Simulation summary

At the r2SCAN+rVV10 level, rhombohedral ZrTi<sub>4</sub>Te<sub>8</sub> (R-3m, #166) shows an elastic constant (C11) of 96.1 GPa, an elastic constant (C12) of 22.5 GPa, an elastic constant (C13) of 30.4 GPa, an elastic constant (C33) of 78.7 GPa, an elastic constant (C44) of 36.9 GPa and an elastic constant (C14) of -11.2 GPa. According to r2SCAN+rVV10, tetragonal La<sub>8</sub>SnSb<sub>5</sub> (I-4, #82) has a nearest neighbours (La–Sb) of 3.22 Å and a nearest neighbours (La–Sn) of 3.23 Å.